Computed values

At the r²SCAN-D4/SMD//B3LYP-D4 level, the aqueous-phase reaction between HCl and Nb(O)(OH)2(NHNb(O)(OH)2) producing Nb(O)(OH)2(NH2) and Nb(O)Cl(OH)2 (1 M in pure H2O, no dissociation, no explicit solvent waters) (remark: checked against only a few measurements) shows a reaction free energy at 25 °C of -89.8 kJ mol⁻¹.

At the DLPNO-CCSD(T)/CBS//B3LYP-D4 plus ωB97M-V/SMD solvation level, the conversion of H3PO4 and Si(OH)2(CH2Cl)(OSiH3) to Si(OH)2(CH2Cl)(OP(O)(OH)2) and SiH3(OH) in aqueous medium (1 M in pure H2O, no dissociation, no explicit solvent waters) (remark: checked against only a few measurements) shows a reaction free energy at 25 °C of 12.4 kJ mol⁻¹.